Calculated properties

[DFT-HSE06] CdGaAsSe (R3m): theoretical band gap Eg = 1.03 eV